Crystal  Case  Theory  Remark  Gibbs energy of activation at 80 °C taken as the largest increase from the reactants or any preceding minimum [kJ/mol]  log10(k_Eyring/s⁻¹) per bond at 80 °C with 1 mol/L pre-associated etchant
cleavage of the Si–N bond in the silicon nitride model cluster Si(NH2)(OH)2-NHSiH3 by aqueous OH⁻ in the presence of N(CH3)4⁺  with 3 extra water molecules treated explicitly, 1 mol L⁻¹ preassembled etchant, via an associative pathway  ωB97M-V/SMD//B3LYP-D4  this method missed its lab check; the change with temperature is unreliable; probably overstates the barrier, as another protonated group would leave first; ωB97M-V's Si-N barriers are far below those from measured etch rates  66.4  3.1